With r2SCAN, we obtain for an O atom (bonded to 3 Ga at 1.85 to 1.97 Å) in amorphous InGaZnO4 of low density (4.75 g/cm³) (defect-free, quenched sample 8) (remark: such values missed their lab check; a learned potential made the glass) an oxygen-17 quadrupolar coupling C_Q of 3.75 MHz and an EFG tensor asymmetry of 0.07.

Calculations on an In atom (bonded to 6 O; 3.27 Å from the defect) at interstitial H (charge -1; as H on metal; nearest metals Zn at 1.7 Å, In at 1.9 Å, Ga at 2.4 Å, Zn at 3.2 Å and In at 3.3 Å) in amorphous In-Ga-Zn oxide (In:Ga:Zn = 3:1:2) with r2SCAN (remark: such values missed their lab check, which had only other elements; a learned potential made the glass; usually not the lowest form at this charge) yield a ¹¹⁵In NQCC (C_Q) of -286 MHz and an EFG tensor asymmetry of 0.18.

With PW6B95-D3(BJ)//ωB97X-D3(BJ), we obtain for the gas-phase reaction MoOCl4 + Si(OH)2(OSiH3)2 → Mo(OSi(OH)(OSiH3)2)(OH)Cl4 (second reactant: a molecular model of a geminal silanol; surface modeled: silica) (remark: not checked against measurements) a H(products) − H(reactants) at 298 K of 23.4 kJ mol⁻¹.

Calculations on an adlayer of CO on Ru(10-11) (0.93 nm² cell) with rev-vdW-DF2 yield a Φ(θ = 1.1 nm⁻²) of 5.56 eV, an average Bader charge per adsorbate at a coverage of 1.1 nm⁻² of -0.57 e, a Φ(θ = 4.3 nm⁻²) of 6.02 eV, an average Bader charge per adsorbate at a coverage of 4.3 nm⁻² of -0.24 e, a Φ(θ = 7.6 nm⁻²) of 6.55 eV and an average Bader charge per adsorbate at a coverage of 7.6 nm⁻² of -0.28 e.

Calculations on the Ar + Ni system (two neutral atoms in free space) (lowest electronic state identified) with scalar-relativistic r2SCAN yield an E(next) − E(lowest) for the electron configurations found at R = 0.25 Å of 0.79 eV, an E(next) − E(lowest) for the electron configurations found at R = 0.45 Å of 0.80 eV, an E(next) − E(lowest) for the electron configurations found at R = 0.5 Å of 0.18 eV, an E(next) − E(lowest) for the electron configurations found at R = 1.8 Å of 0.29 eV, an E(next) − E(lowest) for the electron configurations found at R = 2 Å of 0.08 eV and an E(next) − E(lowest) for the electron configurations found at R = 2.2 Å of 0.18 eV.

With r2SCAN+rVV10//rev-vdW-DF2, we obtain for the surface reaction WCl₅* + SiCl₃* ⟶ WCl₄* + SiCl₄* on the Si-terminated tetragonal WSi₂(112) slab (remark: the same calculation in rev-vdW-DF2 missed its lab check; the saddle is mainly another motion than the bond's breaking; a reactant or product has no intact minimum; further bonds break past the saddle) a barrier height from the separately adsorbed reactants of 1.34 eV.

Calculations on the reaction ZnH(SiH₃)(g) + e⁻ → Zn(SiH₃)(g) + H⁻(g) with PBE0-D3(BJ)//ωB97X-D3(BJ) (remark: not checked against measurements) yield a thermochemical threshold Eth(0 K) of 2.49 eV.

Calculations on a Si atom (bonded to 1 H at 1.49 Å and 3 Si at 2.37 to 2.43 Å; 0.5 Å into the Si from the Si/SiO2 interface at the channel's upper face) in a stack of Si(001)/SiO₂/Hf₀.₅Zr₀.₅O₂ stack with PBEsol ΔSCF on HSE06 geometries (remark: atoms' shifts narrowly missed their lab check; one small model of the interface; the frozen core made Si's shifts 12% too large in test molecules) yield a ΔBE(Si 2p) vs. the mean in the Si interior of 0.19 eV, a Si 2p XPS shift (initial-state part, referenced to the average peak position inside the Si) of -0.02 eV and a Si 2p final-state shift vs. the mean BE inside the Si layer of 0.21 eV.

Calculations on aqueous Ge-H bond oxidation with AcOOH as the oxidant in the Ge(SiH₃)F₂-H cluster used to model SiGe (with 3 more explicit water molecules and 1 mol dm⁻³ etchant, oxidation in more than one step, not the most favourable route found) with PBE0-D3(BJ)/SMD//B3LYP-D4 (remark: this method missed its lab check; rough, as a constrained structure stands in for a saddle; ωB97M-V's barriers for Ge and SiGe are far above those from measured etch rates) yield a Δ‡G at 25 °C (greatest increase from the reactants or any preceding local minimum) of 104.8 kJ mol⁻¹.

With r2SCAN+rVV10//rev-vdW-DF2, we obtain for the reaction cyclo[C(CH3)CH2CHCHCHCH]* → PhMe* + H* on Mo(110) (remark: the same calculation in rev-vdW-DF2 missed its lab check) an Ea from the adsorbed reactant of 0.08 eV.

Calculations on the reactant complex of the gas-phase protolysis WOF4 + N2H4 → WO(NH2NH)F3 + HF (singlet) with ωB97X-D3(BJ) yield a hydrogen–fluorine distance for the bond that the reaction forms of 2.42 Å and a MBO(H–F) for the bond formed during the reaction of 0.00.

Calculations on the etch step (*O)SiF3 + HCl(g) → *OH + SiClF3(g) (HCl breaking the last Si-O back bond; once the site has reacted with 2 HF) on fluorine-covered α-cristobalite SiO₂(101) at 4.9 F atoms/nm² (lateral cell size: 1.63 nm²) with r2SCAN+rVV10 (remark: not checked against measurements) yield an adsorption energy ΔE_ads of the unreacted species (more negative = more strongly bound) of -0.30 eV, a net energy change from isolated reactants to isolated products of 0.47 eV, a reaction energy ΔE at the most favourable site found (isolated reactants to isolated products) of 0.37 eV, an energy of the adsorbed products relative to the separated reactants of 0.04 eV and a desorption energy E_des of the volatile product of 0.44 eV.

Calculations on the reaction P=O + NH3 → P(NH2)-OH of one molecule with one P=O bond in borophosphosilicate glass (Si₂₈B₆P₄O₇₅, B:P:Si = 3:2:14) (at one 1.46 Å bond picked for a low product, with the attacked P bonded to 4 O, and the double bond's O to 1 P, in the product) with r2SCAN+rVV10 (remark: the glass is a bond-switching model; other bonds change too) yield a distance from the attacked P to the double bond's O of 3.10 Å, a P–N distance (attacked atom to the molecule's N) of 1.61 Å, a distance between the N of the molecule and the transferred H of 2.93 Å and a distance from the double bond's O to the transferred H of 0.97 Å.

Calculations on one Ne atom in hydrogenated amorphous silicon carbonitride (SiCN:H) with 39% H (modelled as Si36N22C28H54) (at one cell's lowest site, centred 2.41 Å from the nearest atom of the undisturbed glass, closest contact Ne to H 2.54 Å) with PBE0-D3(BJ) on r2SCAN+rVV10 geometries (remark: not checked against measurements; the glass is a bond-switching model) yield a solution energy E_sol (gas-phase reference, negative = bound) of -0.06 eV.

Calculations on mode I cleavage on (211) in Si (silicon) (Fd3̄m) (each fracture surface keeps part of the same atomic plane) with r2SCAN (remark: this cut was chosen for its relaxed work, and a flat one may break fewer bonds) yield a rigid decohesion energy at an opening of 0.15 Å of 0.105 J/m2, a rigid decohesion energy at an opening of 0.3 Å of 0.358 J/m2, a rigid decohesion energy at an opening of 0.45 Å of 0.691 J/m2, a rigid decohesion energy at an opening of 0.6 Å of 1.063 J/m2, a rigid decohesion energy at an opening of 0.69 Å of 1.293 J/m2 and a rigid decohesion energy at an opening of 0.8 Å of 1.574 J/m2.

With unimolecular rate theory on ωB97M-V//PBE0-D3(BJ), we obtain for gaseous ZrF3 (10 Pa in 100 Pa N₂) (remark: this method missed its lab check on main-group rates; a ground state's spin is unsure) a log10 of an upper bound on the summed rates of all one-step unimolecular decomposition channels in s⁻¹ at 100 °C of -79.0, a log10 of an upper bound on the summed rates of all one-step unimolecular decomposition channels in s⁻¹ at 200 °C of -59.4, a log10 of an upper bound on the summed rates of all one-step unimolecular decomposition channels in s⁻¹ at 300 °C of -46.7 and a log10 of an upper bound on the summed rates of all one-step unimolecular decomposition channels in s⁻¹ at 400 °C of -37.9.